AlAsGaIn2P3 (space group Cm, No. 8) was studied in DFT (PBEsol) (remark: without LO-TO splitting), where its ω_max(Γ) equals 397 cm^-1. AlCoIrZr (space group F-43m, No. 216) was studied in DFT (r2SCAN) (remark: without LO-TO splitting), where its ω_max(Γ) equals 284 cm^-1. Within vdW-DF3-opt1, Sb2Se2Te (space group R-3m) (remark: without LO-TO splitting) is found to have an ω_max(Γ) of 186 cm^-1. Within DFT (PBEsol), Al2GaGe2IrSc3 (space group Amm2, No. 38) (remark: without LO-TO splitting) is found to have an ω_max(Γ) of 378 cm^-1. Within DFT (PBEsol), Cd2CsMg2P3 (space group P4mm, No. 99) (remark: without LO-TO splitting) is found to have an ω_max(Γ) of 349 cm^-1. In3BN4 (space group P-43m) was studied in DFT (r2SCAN) (remark: without LO-TO splitting), where its ω_max(Γ) equals 689 cm^-1. Within r2SCAN+rVV10, O3Sn2 (space group R-3, No. 148) (under biaxial strain of -1.2% in the (0001) plane) (remark: without LO-TO splitting) is found to have an ω_max(Γ) of 667 cm^-1. Within hybrid DFT (HSE06), AuMoRu (space group I4mm, No. 107) (remark: without LO-TO splitting) is found to have an ω_max(Γ) of 235 cm^-1. Within MACE-MPA-0 (machine-learned potential), Mo3V6W2Zn (space group Immm, No. 71) (remark: without LO-TO splitting) is found to have an ω_max(Γ) of 256 cm^-1. Within SevenNet-0 (machine-learned potential), Ba2NO3Ta (space group Cmcm, No. 63) (remark: without LO-TO splitting) is found to have an ω_max(Γ) of 822 cm^-1. Within rev-vdW-DF2, AlBN2 (space group Pm) (remark: without LO-TO splitting) is found to have an ω_max(Γ) of 1388 cm^-1. Within DFT (PBEsol), NPtTi3 (space group Pm-3m, No. 221) (constrained to the Cr3PtN lattice) (remark: without LO-TO splitting) is found to have an ω_max(Γ) of 939 cm^-1.